crystal  method  remark  migration energy of the Ag–vacancy pair on Rh sites [eV]
intragranular diffusion of Ag in bulk Rh  RPBE  the same calculation in r2SCAN missed its lab check  1.70